crystal; space group; case; functional; remark; result
LiY₂AuO₂Te₂; P4̄m2; -; PBEsol; without LO-TO splitting; top optical phonon 470 cm-1
SrCa₂LaRh; P4/mmm; -; r²SCAN+rVV10; -; theoretical band gap 0.00 eV
WCu₃; Pm3̄m; on the lattice of WRu3; CHGNet 0.3.0 (machine-learned potential); without LO-TO splitting; top optical phonon 151 cm-1
Ni₂AgIn₃; Cmmm; -; r2SCAN; -; "density of states within about 0.2 eV of the Fermi level 0.482 states/eV per atom; Drude plasma energy (mean over directions) 5.563 eV; resistivity times mean free path, ρλ (mean over directions) 11.65 10⁻¹⁶ Ω m²"